Within PBE+D3(BJ), Ti2Pt3Se10 (P-3m1) (-1.5% isotropic strain within the (11-20) plane) is found to have a (11-20) out-of-plane strain of 0.817 %.
KLaNBr (R3m) (+0.8% isotropic strain within the (11-20) plane) was studied in GGA-PBEsol, where its (11-20) out-of-plane strain equals -0.594 %.
BaMoS3 (P63/mmc) (-1.6% isotropic strain within the (11-20) plane) was studied in GGA-PBEsol, where its (11-20) out-of-plane strain equals 1.263 %.
HfZr3Mo2N6 (P-3m1) (-1% isotropic strain within the (11-20) plane) was studied in GGA-PBEsol, where its (11-20) out-of-plane strain equals 0.797 %.
PbSn2SSe2 (P-3m1) (-1.2% isotropic strain within the (11-20) plane) was studied in GGA-PBEsol, where its (11-20) out-of-plane strain equals 0.934 %.
wurtzite CdO (+1% isotropic strain within the (11-20) plane) was studied in GGA-PBEsol, where its (11-20) out-of-plane strain equals -1.428 %.
Within GGA-PBEsol, CuPt-ordered In2AsSb (-0.8% isotropic strain within the (11-20) plane) is found to have a (11-20) out-of-plane strain of 0.616 %.
Within GGA-PBE, VNb5N6 (P-6m2) (+2% isotropic strain within the (11-20) plane) is found to have a (11-20) out-of-plane strain of -1.223 %.
Within GGA-PBE, Nb2AlC MAX phase (P63/mmc) (-2% biaxial strain in the (11-20) plane) is found to have a (11-20) out-of-plane strain of 1.477 %.
Al2PAs (P3m1) (-1.5% isotropic strain within the (11-20) plane) was studied in GGA-PBEsol, where its (11-20) out-of-plane strain equals 1.122 %.
Within DFT-LDA, Nb5N6 (P63/mcm) (+1.5% isotropic strain within the (11-20) plane) is found to have a (11-20) out-of-plane strain of -1.000 %.
Within GGA-PBE, high tridymite (SiO2) (-2% isotropic strain within the (11-20) plane) is found to have a (11-20) out-of-plane strain of 2.047 %.